{"compound": "Ag3Cu7", "space_group": "P4/mmm, #123", "method": "LDA", "calculated electronic band gap [eV]": 0.0}
{"compound": "Pd2S3Se", "space_group": "P2_1, #4", "method": "PBEsol", "electronic density of states near the Fermi level (within about 0.4 eV) [states/eV per atom]": 0.178}